When Pt in place of one Ta atom 1.3 Å below the Al-terminated Al3Ta(110) surface is calculated with RPBE on rescaled rev-vdW-DF2 geometries (remark: the same calculation in rev-vdW-DF2 missed its lab check on pure metals), the substitution energy (Pt taken from solid Pt, Ta returned to solid Ta) is -0.13 eV and the segregation energy (from the like site 4.0 Å deep, negative if this site is favored) is 0.19 eV.

When Ni/Si-terminated NiSi(111) with one Si atom in the outermost plane replaced by Cl (axes b < a < c) is calculated with BEEF-vdW on rescaled rev-vdW-DF2 geometries (remark: the same calculation in rev-vdW-DF2 missed its lab check on pure metals; metastable, as the impurity lies lower away from the site), the substitution energy (Cl taken from gaseous HCl minus ½ H2, Si returned to solid Si) is 0.29 eV and the segregation energy (from the like site 4.9 Å deep, negative if this site is favored) is -2.85 eV.

We ran r2SCAN+rVV10 on rescaled rev-vdW-DF2 geometries on substitutional Cu at the W site 1.2 Å below the Si-terminated (112) surface of tetragonal WSi2 (remark: the same calculation in rev-vdW-DF2 missed its lab check on pure metals) and found that its substitution energy (Cu taken from solid Cu, W returned to solid W) is 2.18 eV and its segregation energy (from the like site 5.1 Å deep, negative if this site is favored) is -0.44 eV.

We ran PBEsol on r2SCAN geometries on Al on Ru's site in amorphous Ru50Ta50 (mean over sites) (remark: not checked against measurements; a learned potential made the glass; only 2 sites gave a value) and found that its substitution energy (against bulk Al and bulk Ru) is -0.58 eV.

We ran r2SCAN+rVV10 on rescaled rev-vdW-DF2 geometries on Mo(111) with one Mo atom 0.7 Å below the surface replaced by Cl (Cl relaxes off the site) (remark: the same calculation in rev-vdW-DF2 missed its lab check on pure metals) and found that its substitution energy (Cl taken from gaseous HCl minus ½ H2, Mo returned to solid Mo) is -0.98 eV and its segregation energy (from the like site 5.2 Å deep, negative if this site is favored) is -5.36 eV.

When a single I impurity on a subsurface Co site 1.9 Å deep in ferromagnetic Co(0001) is calculated with RPBE on rescaled rev-vdW-DF2 geometries (remark: the same calculation in rev-vdW-DF2 missed its lab check on pure metals), the substitution energy (I taken from gaseous HI minus ½ H2, Co returned to ferromagnetic solid Co) is 3.67 eV and the segregation energy (from the like site 4.0 Å deep, negative if this site is favored) is 0.29 eV.

We ran BEEF-vdW on rescaled rev-vdW-DF2 geometries on substitutional Sn on one Al site 2.3 Å below the Al-terminated θ-CuAl2(001) surface (remark: the same calculation in rev-vdW-DF2 missed its lab check on pure metals) and found that its substitution energy (Sn taken from solid α-Sn, Al returned to solid Al) is 0.85 eV and its segregation energy (from the like site 4.7 Å deep, negative if this site is favored) is 0.05 eV.

When Cu(111) with one Cu atom 2.1 Å below the surface replaced by B is calculated with rev-vdW-DF2 (remark: this method missed its lab check on pure metals), the substitution energy (B taken from gaseous BH3 minus 3/2 H2, Cu returned to solid Cu) is 0.70 eV and the segregation energy (from the like site 4.1 Å deep, negative if this site is favored) is -0.03 eV.

We ran rev-vdW-DF2 on Al_Mo in Mo3Si(110) (Si-terminated, site depth 2.4 Å) (remark: this method missed its lab check on pure metals) and found that its substitution energy (Al taken from solid Al, Mo returned to solid Mo) is 0.67 eV and its segregation energy (from the like site 4.1 Å deep, negative if this site is favored) is -0.07 eV.

We ran BEEF-vdW on rescaled rev-vdW-DF2 geometries on W(110) with one W atom 2.2 Å below the surface replaced by B (B relaxes off the site) (remark: the same calculation in rev-vdW-DF2 missed its lab check on pure metals) and found that its substitution energy (B taken from gaseous BH3 minus 3/2 H2, W returned to solid W) is 1.70 eV and its segregation energy (from the like site 4.4 Å deep, negative if this site is favored) is -0.07 eV.

When substitutional P at the Mo site 1.7 Å below the Si-terminated (10-11) surface of hexagonal MoSi2 (P relaxes off the site) is calculated with BEEF-vdW on rescaled rev-vdW-DF2 geometries (remark: the same calculation in rev-vdW-DF2 missed its lab check on pure metals; metastable, as the impurity lies lower away from the site), the substitution energy (P taken from gaseous PH3 minus 3/2 H2, Mo returned to solid Mo) is 1.79 eV and the segregation energy (from the like site 4.6 Å deep, negative if this site is favored) is -2.41 eV.

When Mg_Ni in NiSi2(111) (Si-terminated, site depth 3.8 Å) is calculated with r2SCAN+rVV10 on rescaled rev-vdW-DF2 geometries (remark: the same calculation in rev-vdW-DF2 missed its lab check on pure metals; metastable, as a structure with a displaced host atom lies lower), the substitution energy (Mg taken from solid Mg, Ni returned to ferromagnetic solid Ni) is 4.43 eV.

When W substituting for one Si atom in the outermost atomic layer of Si-terminated PtSi(011) (axes b < a < c, W relaxes off the site) is calculated with rev-vdW-DF2 (remark: this method missed its lab check on pure metals), the substitution energy (W taken from solid W, Si returned to solid Si) is 3.37 eV and the segregation energy (from the like site 5.1 Å deep, negative if this site is favored) is -0.20 eV.

When W in place of one Si atom in the top plane of the Si-terminated MnP-type RhSi(011) surface (axes b < a < c) is calculated with r2SCAN+rVV10 on rescaled rev-vdW-DF2 geometries (remark: the same calculation in rev-vdW-DF2 missed its lab check on pure metals; magnetic, but relaxed without spin), the substitution energy (W taken from solid W, Si returned to solid Si) is 3.99 eV.

We ran RPBE on rescaled rev-vdW-DF2 geometries on the O_Rh defect 4.3 Å beneath the Al/Rh-terminated (110) surface of RhAl (O relaxes off the site) (remark: the same calculation in rev-vdW-DF2 missed its lab check on pure metals; run without spin, though it may be magnetic) and found that its substitution energy (O taken from gaseous H2O minus H2, Rh returned to solid Rh) is 3.23 eV.

We ran r2SCAN+rVV10 on rescaled rev-vdW-DF2 geometries on Ta in place of one Co atom 0.2 Å below the Al/Co-terminated CoAl(110) surface (remark: the same calculation in rev-vdW-DF2 missed its lab check on pure metals; the slab may have a lower magnetic state) and found that its substitution energy (Ta taken from solid Ta, Co returned to ferromagnetic solid Co) is 1.45 eV.

When the CsCl-type RuSi(110) slab with one Pt-for-Si substitution 4.2 Å below its Ru/Si-terminated surface is calculated with r2SCAN+rVV10 on rescaled rev-vdW-DF2 geometries (remark: the same calculation in rev-vdW-DF2 missed its lab check on pure metals), the substitution energy (Pt taken from solid Pt, Si returned to solid Si) is 2.77 eV.

When the F_Ti defect 5.1 Å beneath the Si/Ti-terminated (210) surface of TiSi (axes b < c < a, F relaxes off the site) is calculated with RPBE on rescaled rev-vdW-DF2 geometries (remark: the same calculation in rev-vdW-DF2 missed its lab check on pure metals), the substitution energy (F taken from gaseous HF minus ½ H2, Ti returned to solid Ti) is 4.25 eV.

We ran BEEF-vdW on rescaled rev-vdW-DF2 geometries on Pt in place of one Al atom in the top plane of the Al-terminated RuAl(100) surface (remark: the same calculation in rev-vdW-DF2 missed its lab check on pure metals) and found that its substitution energy (Pt taken from solid Pt, Al returned to solid Al) is 1.04 eV and its segregation energy (from the like site 5.8 Å deep, negative if this site is favored) is -0.89 eV.

When a single substitutional P impurity in the surface plane of Ir(111) is calculated with rev-vdW-DF2 (remark: this method missed its lab check on pure metals), the substitution energy (P taken from gaseous PH3 minus 3/2 H2, Ir returned to solid Ir) is -0.52 eV and the segregation energy (from the like site 4.4 Å deep, negative if this site is favored) is -1.56 eV.

We ran RPBE on rescaled rev-vdW-DF2 geometries on a single substitutional B impurity in the surface plane of Ru(0001) (remark: the same calculation in rev-vdW-DF2 missed its lab check on pure metals) and found that its substitution energy (B taken from gaseous BH3 minus 3/2 H2, Ru returned to solid Ru) is -0.19 eV and its segregation energy (from the like site 4.2 Å deep, negative if this site is favored) is -1.32 eV.

We ran DFT (r2SCAN) on Mg on Ta's site in amorphous Ru37Ta37N26 (mean over sites) (remark: not checked against measurements; a learned potential made the glass; only 2 sites gave a value) and found that its substitution energy (against bulk Mg and bulk Ta) is 0.97 eV.

We ran BEEF-vdW on rescaled rev-vdW-DF2 geometries on a single substitutional Mg impurity in the surface plane of Pt(111) (remark: the same calculation in rev-vdW-DF2 missed its lab check on pure metals) and found that its substitution energy (Mg taken from solid Mg, Pt returned to solid Pt) is -2.26 eV and its segregation energy (from the like site 4.6 Å deep, negative if this site is favored) is 0.20 eV.

We ran DFT (r2SCAN) on Ti substituting for W in amorphous W2C (mean over sites) (remark: not checked against measurements; a learned potential made the glass) and found that its substitution energy (against bulk Ti and bulk W) is -1.79 eV.

When Pd(111) with one Pd atom 4.5 Å below the surface replaced by Ru is calculated with r2SCAN+rVV10 on rescaled rev-vdW-DF2 geometries (remark: the same calculation in rev-vdW-DF2 missed its lab check on pure metals), the substitution energy (Ru taken from solid Ru, Pd returned to solid Pd) is 0.56 eV.

We ran RPBE on rescaled rev-vdW-DF2 geometries on Cu_Ta in TaSi2(10-12) (Si-terminated, site depth 3.3 Å) (remark: the same calculation in rev-vdW-DF2 missed its lab check on pure metals) and found that its substitution energy (Cu taken from solid Cu, Ta returned to solid Ta) is 2.64 eV and its segregation energy (from the like site 4.2 Å deep, negative if this site is favored) is -0.60 eV.

When Ru substituting for one Rh atom 0.7 Å beneath the stepped Rh(211) surface is calculated with RPBE on rescaled rev-vdW-DF2 geometries (remark: the same calculation in rev-vdW-DF2 missed its lab check on pure metals), the substitution energy (Ru taken from solid Ru, Rh returned to solid Rh) is 0.24 eV and the segregation energy (from the like site 4.5 Å deep, negative if this site is favored) is 0.19 eV.

We ran RPBE on rescaled rev-vdW-DF2 geometries on the Al/Ni-terminated (110) face of NiAl with one hydrogen atom substituted at a top-layer aluminum site (H sits at the side of the vacancy, whose formation is included) (remark: the same calculation in rev-vdW-DF2 missed its lab check on pure metals) and found that its substitution energy (H taken from gaseous ½ H2, Al returned to solid Al) is 1.83 eV and its segregation energy (from the like site 4.2 Å deep, negative if this site is favored) is -0.75 eV.

When N_Ir in IrSi(011) (Si-terminated, site depth 3.5 Å) (axes b < a < c, N relaxes off the site) is calculated with BEEF-vdW on rescaled rev-vdW-DF2 geometries (remark: the same calculation in rev-vdW-DF2 missed its lab check on pure metals; a whole plane shifted sideways, so it may depend on the slab's size), the substitution energy (N taken from gaseous NH3 minus 3/2 H2, Ir returned to solid Ir) is 2.81 eV.

We ran r2SCAN+rVV10 on rescaled rev-vdW-DF2 geometries on Ta in place of one Si atom 0.4 Å below the Si-terminated NbSi2(10-12) surface (remark: the same calculation in rev-vdW-DF2 missed its lab check on pure metals) and found that its substitution energy (Ta taken from solid Ta, Si returned to solid Si) is 2.02 eV and its segregation energy (from the like site 4.1 Å deep, negative if this site is favored) is 0.19 eV.

When Si in place of one Al atom 4.9 Å below the Al/Sc-terminated Al3Sc(111) surface is calculated with rev-vdW-DF2 (remark: this method missed its lab check on pure metals), the substitution energy (Si taken from solid Si, Al returned to solid Al) is 0.10 eV.

We ran BEEF-vdW on rescaled rev-vdW-DF2 geometries on Co/Si-terminated CoSi2(110) with one Si atom in the outermost plane replaced by Cl (Cl relaxes off the site) (remark: the same calculation in rev-vdW-DF2 missed its lab check on pure metals; metastable, as the impurity lies lower away from the site) and found that its substitution energy (Cl taken from gaseous HCl minus ½ H2, Si returned to solid Si) is 0.28 eV and its segregation energy (from the like site 3.8 Å deep, negative if this site is favored) is -3.05 eV.